First-principles data

Cl on O's site in amorphous In-Zn oxide (In:Zn = 1:3) (at an O site originally bonded to Zn at 1.97 Å, Zn at 1.99 Å, Zn at 2.06 Å, In at 2.22 Å) was studied in HISS (remark: a learned potential made the glass; not checked against measurements; one site in one model), where its (+1/-1) transition level below the conduction band equals -1.29 eV.
a single F-for-O substitution in an amorphous oxide with cation composition In:Ga:Zn = 2:1:2 (at an O site originally bonded to Zn at 2.03 Å, Zn at 2.08 Å, In at 2.11 Å, In at 2.25 Å) was studied in HSE06 hybrid DFT (remark: a learned potential made the glass; not checked against measurements; one site in one model; includes a lasting rearrangement of the glass), where its (+1/-1) transition level below the conduction band equals -0.76 eV.